With PBEsol, we obtain for BiGaTe$_3$ (C2/m) a ΔH$_f$ of 0.0 eV per atom.

With r²SCAN, we obtain for CSi$_3$ (P3m1) a ΔH$_f$ of 0.3 eV per atom.